{"formula": "F44Pa3RhSr8", "sg": "P1, no. 1", "xc": "DFT-r2SCAN", "heat of formation [eV/atom]": -3.26}
{"formula": "La2O2Pb", "sg": "I4/mmm, no. 139", "xc": "DFT-r2SCAN", "heat of formation [eV/atom]": -2.76}
{"formula": "Mg2Au3", "sg": "I4/mmm", "xc": "r2SCAN+rVV10", "heat of formation [eV/atom]": -0.51}
{"formula": "TlTb5Te4", "sg": "I4/m", "xc": "r2SCAN+rVV10", "heat of formation [eV/atom]": -1.42}
{"formula": "Pd3Te2", "sg": "Ibam, no. 72", "xc": "DFT-r2SCAN", "heat of formation [eV/atom]": -0.34}
{"formula": "Mn5Ge", "sg": "P-1", "xc": "DFT-r2SCAN", "heat of formation [eV/atom]": -0.05}
{"formula": "WC-type CMo", "xc": "DFT-r2SCAN", "heat of formation [eV/atom]": -0.16, "expt.": "formation enthalpy -8.4 kJ/mol (simple hexagonal, 298 K)"}
{"formula": "Nb4Re", "sg": "R-3m, no. 166", "xc": "DFT-r2SCAN", "heat of formation [eV/atom]": -0.20}
{"formula": "NaPaO3", "sg": "Pm-3m", "xc": "DFT-r2SCAN", "heat of formation [eV/atom]": -3.22}
{"formula": "Fe4Ge4Zr3", "sg": "Immm, no. 71", "xc": "DFT-r2SCAN", "heat of formation [eV/atom]": -0.48}
{"formula": "γ-Bi2O7Sn2", "xc": "r2SCAN+rVV10", "heat of formation [eV/atom]": -1.69}
{"formula": "Ca2BiScO6", "sg": "P21/c", "xc": "r2SCAN+rVV10", "heat of formation [eV/atom]": -2.75}